DFT results

Task: estimate the WC result for TiTaPtAl3 in Amm2.
Answer: D(E) averaged from about 0.2 eV below to about 0.2 eV above E_F 0.465 states/eV per atom

Q: What does DFT (LDA) give for ZrHf3Al2C2 in P3m1?
A: The D(E) averaged from about 0.2 eV below to about 0.2 eV above E_F is 0.321 states/eV per atom.

Task: estimate the rVV10 result for ZrSn2Se6 in C2/m.
Answer: D(E) averaged from about 0.2 eV below to about 0.2 eV above E_F 0.212 states/eV per atom, VRH shear modulus G 15.75 GPa, modulus of elasticity (Hill average) 41.02 GPa and Poisson's ratio from the Hill-averaged bulk and shear moduli 0.302

Task: estimate the optB86b-vdW result for CaCdBi in I4/mmm.
Answer: D(E) averaged from about 0.2 eV below to about 0.2 eV above E_F 0.259 states/eV per atom

Q: What does DFT (LDA) give for ordered Zr0.25Hf0.75N in I4/mmm?
A: The D(E) averaged from about 0.2 eV below to about 0.2 eV above E_F is 0.306 states/eV per atom.

Task: estimate the MVS result for Pd2Si3 in P63/mmc (uniaxially strained by +2.4% along [0001]).
Answer: D(E) averaged from about 0.2 eV below to about 0.2 eV above E_F 0.248 states/eV per atom

Q: What does hybrid DFT (HSE06) give for FeRh3Al2 in P4/mmm (uniaxially strained by -3% along [100])?
A: The D(E) averaged from about 0.2 eV below to about 0.2 eV above E_F is 0.200 states/eV per atom, the spin polarisation near the Fermi level is -18.10 %, the maximum spin magnetic moment on a single atom is 3.667 μB, the energy relative to the unstrained structure is 5.025 meV per atom and the uniaxial normal stress (compression negative) is -8.094 GPa.

Q: What does BEEF-vdW give for TiZrV2N4 in P3m1 (on the lattice of TiNbV2N4)?
A: The D(E) averaged from about 0.2 eV below to about 0.2 eV above E_F is 0.554 states/eV per atom.

Q: What does AM05 give for quaternary Heusler MnCoNiSn in F-43m (+0.5% (001) biaxial strain)?
A: The D(E) averaged from about 0.2 eV below to about 0.2 eV above E_F is 0.866 states/eV per atom, the mean Fermi velocity ⟨v_F⟩ is 3.264 10⁵ m/s, the spin polarisation near the Fermi level is -44.02 %, the maximum spin magnetic moment on a single atom is 3.319 μB, the energy relative to the unstrained structure is 0.007 meV per atom and the average in-plane stress (tensile positive) is 0.090 GPa.

Task: estimate the DFT (LDA) result for TiMoGe2Si2 in Amm2 (uniaxially strained by -1% along [001]).
Answer: D(E) averaged from about 0.2 eV below to about 0.2 eV above E_F 0.429 states/eV per atom, energy relative to the unstrained structure 1.489 meV per atom and uniaxial normal stress (compression negative) -3.326 GPa

Q: What does hybrid DFT (HSE06) give for BaPdZn2 in R-3m (+2.4% (0001) biaxial strain)?
A: The D(E) averaged from about 0.2 eV below to about 0.2 eV above E_F is 0.476 states/eV per atom, the mean Fermi velocity ⟨v_F⟩ is 6.174 10⁵ m/s, the energy relative to the unstrained structure is 10.93 meV per atom and the average in-plane stress (tensile positive) is 2.922 GPa.

Q: What does hybrid DFT (HSE06) give for NbRh2Hg in I4/mmm (-2% (001) biaxial strain)?
A: The D(E) averaged from about 0.2 eV below to about 0.2 eV above E_F is 0.335 states/eV per atom, the mean Fermi velocity ⟨v_F⟩ is 7.247 10⁵ m/s, the energy relative to the unstrained structure is 9.629 meV per atom and the average in-plane stress (tensile positive) is -5.205 GPa.

Q: What does HSE03 give for Mg2Sc2Cu in I4/mmm (uniaxially strained by -0.5% along [100])?
A: The D(E) averaged from about 0.2 eV below to about 0.2 eV above E_F is 0.479 states/eV per atom.

Q: What does DFT (r2SCAN) give for Ti2Mn3Fe in R-3m (remark: doubtful)?
A: The D(E) averaged from about 0.2 eV below to about 0.2 eV above E_F is 0.521 states/eV per atom, the spin polarisation near the Fermi level is 49.55 % and the maximum spin magnetic moment on a single atom is 2.216 μB.

Task: estimate the hybrid DFT (HSE06) result for Ge2Pb5C in Pmm2 (remark: doubtful: it relaxed to a cell whose proportions differ from the given one's by over 8%).
Answer: D(E) averaged from about 0.2 eV below to about 0.2 eV above E_F 0.296 states/eV per atom, VRH shear modulus G 12.67 GPa, modulus of elasticity (Hill average) 33.93 GPa, Poisson's ratio from the Hill-averaged bulk and shear moduli 0.339, polycrystalline longitudinal sound velocity 2.406 km s⁻¹ and speed of sound (shear waves, polycrystal) 1.187 km s⁻¹

Q: What does DFT-PBEsol give for TiAgGa in P4/nmm?
A: The D(E) averaged from about 0.2 eV below to about 0.2 eV above E_F is 0.672 states/eV per atom, the VRH shear modulus G is 39.75 GPa, the modulus of elasticity (Hill average) is 107.5 GPa, the C11 is 195.1 GPa, the C12 is 61.98 GPa and the C13 is 104.2 GPa.